At the r2SCAN+D3(BJ)-ATM level, InZnPS (space group R3m, No. 160) shows a calculated widest gap near the Fermi level of 1.268 eV and a calculated gap between filled and empty levels of 1.268 eV.
At the HISS level, N on the S site (3-fold site) in Cu5LaBa2S6 (space group C2/m, No. 12) (1 in 12) (remark: doubtful) shows a calculated widest gap near the Fermi level of 0.977 eV.
At the r2SCAN level, Pt substituting for Pd in Cs2PdH2 (space group Pnnm) (1 in 6) shows a calculated widest gap near the Fermi level of 2.073 eV and a calculated gap between filled and empty levels of 2.073 eV.
According to PBEsol0, a neutral S vacancy (next to 4 Cd and 2 Mg) in Mg2Cd2S3Se (space group Cmmm) (32-atom cell) has a calculated widest gap near the Fermi level of 1.629 eV and a calculated gap between filled and empty levels of 1.629 eV.